alpha-PbO2-type ZnF₂, (1 1 1) facet; r²SCAN+rVV10; surface formation energy: 0.78 J/m2
Pd₂SnRuTe₆ in No. 166; r²SCAN+rVV10; calculated band gap: 0.00 eV
Co₂NbN₂ in No. 12; r²SCAN+rVV10; average volume per atom: 10.3 A^3/atom
CuCoScF7 in P-1; r²SCAN+U; maximum magnetic moment on an individual atom: 2.61 μB; μ_0M_s: 0.00 T; FM stabilisation energy against the most favourable competing order: -12 meV per magnetic atom
DyNiPtO₄ in No. 15; r²SCAN+U; volumetric mass density: 10.02 g/cm3; decomposition energy (negative if stable): 112 meV atom⁻¹; density of states at the Fermi level: 0.36 per eV per atom
Co₆Be₇Al₃ in No. 123; r2SCAN meta-GGA; bulk modulus B: 184 GPa
BiGaSiO5 in C2/c, no spin; r2SCAN meta-GGA; calculated minimum direct band gap: 3.40 eV
TiFe₂ in No. 139, j: 0.0, double counting: fixed, bands: pbesol, kelvin: 600; PBEsol+DMFT at 600 K with J = 0 eV and a fixed double counting, paramagnetic; paramagnetic DMFT band gap: 0.0 eV; DMFT mass renormalization: 1.46; DMFT Sommerfeld coefficient Cel/T per formula unit: 39.4 mJ/(mol K²); largest PM-state long-lived site magnetic moment along one axis calculated with DMFT: 0.30 μB; largest instantaneous local magnetic moment along one axis from DMFT: 1.47 μB
Ca₄SnO₅ in No. 11; r2SCAN meta-GGA; calculated band gap: 0.59 eV
CuZr₂O₅ in No. 9; r2SCAN meta-GGA; volumetric mass density: 6.00 g/cm3; decomposition energy (negative if stable): 59 meV atom⁻¹; E_coh: 6.63 eV atom⁻¹
CuMgFeO₄ in No. 74; r²SCAN+U; volumetric mass density: 4.67 g/cm3; decomposition energy (negative if stable): 69 meV atom⁻¹
ZrWO₄ in No. 113; r2SCAN meta-GGA; ΔEf: -2.86 eV atom⁻¹
NiFeVO₅ in No. 15; r²SCAN+U; volumetric mass density: 4.25 g/cm3; decomposition energy (negative if stable): 43 meV atom⁻¹
TaMnAl in No. 74; r²SCAN with spin-orbit coupling, self-consistent; magnetic anisotropy energy density K calculated self-consistently with r²SCAN: 5.33 MJ/m³; magnetocrystalline anisotropy energy (MAE) per magnetic atom from self-consistent r²SCAN calculations: 1.490 meV
CaAgCoF₆ in No. 5; r²SCAN+U (remark: the magnetic order is undecided); total magnetic moment per atom: 0.15 Bohr magnetons per atom
Li₅AlS₄ in No. 62; HSE06 hybrid DFT; calculated minimum direct band gap: 4.23 eV